Calculated properties

- hydroxylated α-cristobalite SiO₂(101) (single silanols, 4.9 OH/nm²), band of the Si-O stretch of OH bonded to Si (mixed with the bend of OH bonded to Si; motion of the slab's own bonds; 5 modes per cell) at the reacting site before the step O-H* + GaMe3 → O-GaMe2* + CH4, supercell cross-section 1.6 nm²: r²SCAN+rVV10 (remark: such values missed their lab check in r2SCAN+rVV10) harmonic wavenumber of the band's lowest mode 891 cm-1, harmonic wavenumber of the band's highest mode 957 cm-1
- bare molybdenum (110) substrate, band of the C-H stretch of CH3 bonded to C (the lower in wavenumber of 2 such; 2 modes per cell) at the reacting site after the step SiH3(NiPr2) → SiH3* + NiPr2*, supercell cross-section 1.1 nm²: r²SCAN+rVV10 (remark: such values missed their lab check in r2SCAN+rVV10; the product may have lower forms) harmonic wavenumber of the band's lowest mode 2914 cm-1, harmonic wavenumber of the band's highest mode 2938 cm-1
- hydroxylated α-Al2O3(0001), with 15.3 bridging OH per nm², band of the bend of OH bonded to two Al (the 5th highest in wavenumber of 7 such; 2 modes per cell) at the reacting site before the step O-H* + (O)2MoF4* → (O)3MoF3* + HF (earlier: MoF6 binds at O-H and loses F as HF, then the grafted group loses F as HF to another O-H), 1.4 nm² cell: r²SCAN+rVV10 (remark: such values missed their lab check in r2SCAN+rVV10; less sure, as it couples to atoms that were held) harmonic wavenumber of the band's lowest mode 787 cm-1, harmonic wavenumber of the band's highest mode 799 cm-1, harmonic wavenumber (as seen by a field normal to the surface) 791 cm-1, harmonic wavenumber (as seen by a field parallel to the surface) 798 cm-1
- (0001) surface of β-Si₃N₄ bearing 6.0 NH₂ and 6.0 NH per square nanometer, band of the rock of NH2 bonded to Si (mixed with the Si-N stretch of NH2 bonded to Si; the higher in wavenumber of 2 such; 4 modes per cell) at the reacting site after the step N-H* + MoF6 → N-MoF5* + HF, supercell cross-section 1.5 nm²: r²SCAN+rVV10 (remark: such values missed their lab check in r2SCAN+rVV10; other bonds also changed, which the equation doesn't show; the product may have lower forms) harmonic wavenumber of the band's lowest mode 877 cm-1, harmonic wavenumber of the band's highest mode 907 cm-1
- otherwise hydrogen-terminated Si(110) surface, band of the bend of SiH bonded to three Si (8 modes per cell) beside the reacting site before the step GeCl4(g) → GeCl3* + Cl* (at two bonded surface atoms (bare Si and bare Si)), supercell cross-section 1.3 nm²: r²SCAN+rVV10 harmonic wavenumber of the band's lowest mode 605 cm-1, harmonic wavenumber of the band's highest mode 642 cm-1
- hydroxylated m-HfO₂(1̄11) surface (OH coverage: 2.3 nm⁻² terminal, 2.3 nm⁻² bridging), band of the symmetric Ga-C stretch of CH2 bonded to C and Ga (2 modes per cell) at the reacting site after the step O-H* + GaEt3 → O-GaEt2* + C2H6, supercell cross-section 1.3 nm²: r²SCAN+rVV10 (remark: such values missed their lab check in r2SCAN+rVV10; the product may have lower forms; less sure, as it couples to atoms that were held) harmonic wavenumber of the band's lowest mode 498 cm-1, harmonic wavenumber of the band's highest mode 513 cm-1, harmonic wavenumber (as seen by a field normal to the surface) 498 cm-1, harmonic wavenumber (as seen by a field parallel to the surface) 504 cm-1
- bare iridium (111) substrate, band of the bend of CH bonded to two C and Co (mixed with the C-C stretch of CH bonded to two C and Co; the highest in wavenumber of 6 such; 2 modes per cell) at the reacting site after the step CoCp(CO)2 → Co(C5H5)(CO)* + CO*, supercell cross-section 1.0 nm²: r²SCAN+rVV10 (remark: such values missed their lab check in r2SCAN+rVV10; the product may have lower forms) harmonic wavenumber of the band's lowest mode 1438 cm-1, harmonic wavenumber of the band's highest mode 1444 cm-1
- bare ruthenium (0001) substrate, band of the Ru-C stretch of CH bonded to two C, Pt and Ru (mixed with the skeletal bend at CH bonded to two C, Pt and Ru; 2 modes per cell) at the reacting site after the step Pt(MeCp)Me3 → C9H15Pt* + H* (Pt(MeCp)Me3 dissociates at a C-H bond of the ring's methyl), supercell cross-section 1.0 nm²: r²SCAN+rVV10 (remark: such values missed their lab check in r2SCAN+rVV10; the product may have lower forms) harmonic wavenumber of the band's lowest mode 331 cm-1, harmonic wavenumber of the band's highest mode 352 cm-1